crystal, case, method, remark, result
cubic BN, B-site W, G0W0 from r²SCAN + r²SCAN relaxation energies, "spin-orbit coupling matters here, and is left out; less sure for a partly filled d or f shell; a charge may not be stable; an unsure finite-size correction; the host's gap may be too narrow; not converged with the cell's size; not checked against measurements", ε(+2/+3) − Ev 0.37 eV
adatom of O on free-standing monolayer ZrNCl (β), -, r²SCAN+rVV10 with spin–orbit coupling, the same atoms are lower as another defect; one charge is never the lowest in HSE06 (negative U); such values missed their lab check, ε(-1/0) − Ev 2.14 eV; Ec − ε(-1/0) 0.05 eV; (0/-1) transition level referenced to vacuum -4.81 eV